Calculated properties

We ran r2SCAN+rVV10 shifted to the HSE06 gap on C<sub>11</sub>H<sub>11</sub>FO<sub>2</sub> [P2<sub>1</sub>, no. 4] and found that its direct-transition absorption onset at α = 1 × 10⁴ cm⁻¹ is 4.70 eV, its calculated energy difference ΔE (absorption onset minus band gap) is 0.06 eV, its direct-transition absorption onset at α = 10 × 10⁴ cm⁻¹ is 4.71 eV, its direct absorption coefficient at 589 nm is 0.00 per μm and its theoretical maximum power conversion efficiency of a 0.5 μm thick solar cell from direct absorption is 0.0 %.

We ran r2SCAN shifted to the HSE06 gap on K(H<sub>2</sub>SO<sub>4</sub>)(HSO<sub>4</sub>) [P2<sub>1</sub>/c, no. 14] and found that its direct-transition absorption onset at α = 1 × 10⁴ cm⁻¹ is 9.04 eV, its calculated energy difference ΔE (absorption onset minus band gap) is 1.31 eV, its direct-transition absorption onset at α = 10 × 10⁴ cm⁻¹ is 9.92 eV, its direct absorption coefficient at 589 nm is 0.00 per μm and its theoretical maximum power conversion efficiency of a 0.5 μm thick solar cell from direct absorption is 0.0 %.